DFT results

We ran PBEsol on Ni3Al (Pm-3m) (L12 structure, in shear on (111) along [1-10], other stresses relaxed) and found that its Cauchy shear stress τ under 17.5% shear deformation is 5.06 GPa, its Cauchy shear stress τ under 19.2% shear deformation is 4.95 GPa and its Cauchy shear stress τ under 21% shear deformation is 4.73 GPa.
When PtCoO2 (R-3m) (delafossite structure, in shear on (0001) along [01-10], other stresses relaxed) is calculated with RPBE, the Cauchy shear stress τ under 21% shear deformation is 16.7 GPa, the Cauchy shear stress τ under 24.5% shear deformation is 19.7 GPa, the Cauchy shear stress τ under 28% shear deformation is 22.5 GPa, the Cauchy shear stress τ under 31.5% shear deformation is 24.9 GPa, the Cauchy shear stress τ under 35% shear deformation is 26.0 GPa and the Cauchy shear stress τ under 35.9% shear deformation is 25.7 GPa.
When CuAl2 (I4/mcm) (C16 structure, in shear on (011) along [11-1], other stresses relaxed) is calculated with r2SCAN, the Cauchy shear stress τ under 1.4% shear deformation is 0.72 GPa, the Cauchy shear stress τ under 3.5% shear deformation is 1.67 GPa, the Cauchy shear stress τ under 5.2% shear deformation is 2.27 GPa, the Cauchy shear stress τ under 6.1% shear deformation is 2.42 GPa, the Cauchy shear stress τ under 7% shear deformation is 2.53 GPa and the Cauchy shear stress τ under 10.5% shear deformation is 4.17 GPa.
We ran PBEsol on TaAl3 (I4/mmm) (D0₂₂, (001)[010] shear, other stress components relaxed) and found that its Cauchy shear stress τ under 1.4% shear deformation is 1.54 GPa, its Cauchy shear stress τ under 3.5% shear deformation is 3.81 GPa, its Cauchy shear stress τ under 7% shear deformation is 7.39 GPa, its Cauchy shear stress τ under 10.5% shear deformation is 10.6 GPa, its Cauchy shear stress τ under 14% shear deformation is 13.2 GPa and its Cauchy shear stress τ under 17.5% shear deformation is 15.1 GPa.